DFT results

Re diffusion along the Rh(111)/Ti-terminated TiN(111) coincidence interface, 16:13 lattice match, 13.9° rotation, strains of -0.4% and -0.4% in TiN by DFT (r2SCAN) (remark: this method missed its lab check; an idealized interface; metastable, as the host can rebuild around the defect; not relaxed in its magnetic state) → energy change on segregation from the lowest-energy site in bulk Rh (negative if energetically favourable) 0.24 eV
N diffusion along the Σ9 (114)[1-10] symmetric tilt grain boundary in fcc Rh by RPBE (remark: the same calculation in r2SCAN missed its lab check) → energy change on segregation from the lowest-energy site in bulk Rh (negative if energetically favourable) -1.08 eV